{"formula": "amorphous phase of In-Ga-Zn-O with 5:1:6 cation stoichiometry", "case": "30 In atoms, defect-free, quenched sample 5", "xc": "DFT-r2SCAN", "remark": "such values missed their lab check, which had only other elements; a learned potential made the glass", "mean absolute ¹¹⁵In quadrupolar coupling constant C_Q over all sites [MHz]": 195, "average absolute ¹¹⁵In NQCC (C_Q) across the 19 sites bonded to 5 O atoms [MHz]": 204, "average absolute ¹¹⁵In NQCC (C_Q) across the 10 sites bonded to 6 O atoms [MHz]": 179}